Simulation summary

Crystal, Case, Theory, Remark, Thermodynamic threshold (T = 0 K) [eV]
the gas-phase dissociative electron attachment e⁻ + MoO2Cl(NH2) → MoO2Cl + NH2⁻, -, ωB97M-V//ωB97X-D3(BJ), not checked against measurements, 3.18
gas-phase dissociative ionization e⁻ + SiH3(OEt) → SiH2(OEt)⁺ + H + 2 e⁻, -, PBE0-D3(BJ)//ωB97X-D3(BJ), not checked against measurements, 10.70
the gas-phase ion-pair formation e⁻ + Ru(PhEt)(C4H6) → Ru(C4H6)⁻ + PhEt⁺ + e⁻, "PhEt: ethylbenzene, ligand: butadiene", ωB97M-V//ωB97X-D3(BJ), not checked against measurements, 11.40
gas-phase dissociative ionization e⁻ + Te(iPr)2 → Te(iPr)⁺ + iPr + 2 e⁻, -, r2SCAN-D4//ωB97X-D3(BJ), not checked against measurements, 9.84
gas-phase dissociative ionization e⁻ + TiMeCl → TiCl⁺ + CH3 + 2 e⁻, -, r2SCAN-D4//ωB97X-D3(BJ), not checked against measurements, 9.74
the gas-phase dissociative ionization e⁻ + S(O)H → SO + H⁺ + 2 e⁻, -, ωB97M-V//ωB97X-D3(BJ), not checked against measurements, 15.96
the gas-phase ion-pair formation e⁻ + Mo(iPrCp)H2 → Mo(iPrCp)H⁺ + H⁻ + e⁻, -, B2GP-PLYP-D3(BJ)//ωB97X-D3(BJ), not checked against measurements; a ground state's spin is unsure, 8.25
gas-phase dissociative electron attachment e⁻ + Zr(vinyl)(OMe)3 → Zr(vinyl)(OMe)2⁻ (rearranged) + OCH3, -, ωB97M-V//ωB97X-D3(BJ), not checked against measurements; a ground state's spin is unsure, 4.72
gas-phase dissociative ionization e⁻ + HfCl3(SMe) → HfCl2(SMe) + Cl⁺ + 2 e⁻, -, r2SCAN-D4//ωB97X-D3(BJ), not checked against measurements, 18.34
gas-phase ion-pair formation e⁻ + ScMe3 → ScMe2⁺ + CH3⁻ + e⁻, -, ωB97M-V//ωB97X-D3(BJ), not checked against measurements, 8.88
reaction RhH2Cl(g) + e⁻ → RhHCl(g) + H⁻(g), -, PBE0-D3(BJ)//ωB97X-D3(BJ), "not checked against measurements; a species has a lower, rearranged form", 2.02
gas-phase dissociative ionization e⁻ + Zr(OMe)4(OH2) → Zr(OMe)3(OH2) + OCH3⁺ (rearranged) + 2 e⁻, -, PBE0-D3(BJ)//ωB97X-D3(BJ), not checked against measurements, 12.01
the gas-phase ion-pair formation e⁻ + Ga(NHMe) → Ga⁺ + NHMe⁻ + e⁻, -, PBE0-D3(BJ)//ωB97X-D3(BJ), not checked against measurements, 9.00
the gas-phase dissociative ionization e⁻ + InMe2(NH2) → InMe2 + NH2⁺ + 2 e⁻, -, r2SCAN-D4//ωB97X-D3(BJ), not checked against measurements, 14.13
gas-phase dissociative electron attachment e⁻ + GaCl2(StBu) → GaCl2 + StBu⁻, -, ωB97M-V//ωB97X-D3(BJ), not checked against measurements, 1.29
gas-phase dissociative ionization e⁻ + Si(nPr) → Si + nPr⁺ (rearranged) + 2 e⁻, -, ωB97M-V//ωB97X-D3(BJ), not checked against measurements, 9.95
gas-phase electron-impact dissociative ionization e + BOI → BI⁺ + O + 2e, -, CCSD(T)//ωB97X-D3(BJ), not checked against measurements, 17.62
reaction PH2(OH)(g) + e⁻ → PH2(g) + OH⁻(g), -, B2GP-PLYP-D3(BJ)//ωB97X-D3(BJ), not checked against measurements, 1.97
the gas-phase ion-pair formation e⁻ + MoCp(allyl)(CO) → MoCp(CO)⁺ + allyl⁻ + e⁻, -, ωB97M-V//ωB97X-D3(BJ), not checked against measurements; a ground state's spin is unsure, 9.29
gas-phase dissociative ionization e⁻ + ZnMe(NCO) → Zn(NCO)⁺ + CH3 + 2 e⁻, -, PBE0-D3(BJ)//ωB97X-D3(BJ), not checked against measurements, 12.16
gas-phase dissociative electron attachment e⁻ + ZnEt(CF3) → ZnEt⁻ + CF3, -, ωB97M-V//ωB97X-D3(BJ), not checked against measurements, 2.46
gas-phase electron-impact dissociative ionization e + TiH2F2 → TiHF2⁺ + H + 2e, -, CCSD(T)//ωB97X-D3(BJ), not checked against measurements, 11.40
gas-phase electron-impact dissociative ionization e + SbCl5 → SbCl4⁺ + Cl + 2e, -, r2SCAN-D4//ωB97X-D3(BJ), not checked against measurements, 10.68
reaction HONO(g) + e⁻ → NO2(g) + H⁻(g), parent molecule: nitrous acid, ωB97M-V//ωB97X-D3(BJ), not checked against measurements, 2.59
electron-induced heterolytic cleavage RuHCl → RuCl⁺ + H⁻ in the gas phase, -, CCSD(T)//ωB97X-D3(BJ), not checked against measurements; a ground state's spin is unsure, 9.92
gas-phase dissociative ionization e⁻ + WOF4(OMe2) → WF4(OMe2) + O⁺ + 2 e⁻, -, r2SCAN-D4//ωB97X-D3(BJ), not checked against measurements, 21.54
gas-phase dissociative electron attachment e⁻ + TeMe(SiH3) → Te(SiH3)⁻ + CH3, -, ωB97M-V//ωB97X-D3(BJ), not checked against measurements, -0.16
gas-phase dissociative electron attachment e⁻ + Sb(OMe)3 → Sb(OMe)2⁻ + OCH3, -, r2SCAN-D4//ωB97X-D3(BJ), not checked against measurements, 1.93
gas-phase dissociative electron attachment e⁻ + WOCl4(NCMe) → WOCl3(NCMe) + Cl⁻, NCMe: acetonitrile, B2GP-PLYP-D3(BJ)//ωB97X-D3(BJ), not checked against measurements, -0.84
appearance of Cl⁺ from gaseous SbHCl under electron impact (co-products: SbH + 2 e⁻), -, B2GP-PLYP-D3(BJ)//ωB97X-D3(BJ), not checked against measurements, 15.98
gas-phase dissociative electron attachment e⁻ + SiH2(NMe2) → SiH(NMe2)⁻ + H, -, CCSD(T)//ωB97X-D3(BJ), not checked against measurements, 2.04
gas-phase dissociative ionization e⁻ + InMe(vinyl) → InMe + C2H3⁺ + 2 e⁻, -, ωB97M-V//ωB97X-D3(BJ), not checked against measurements, 9.91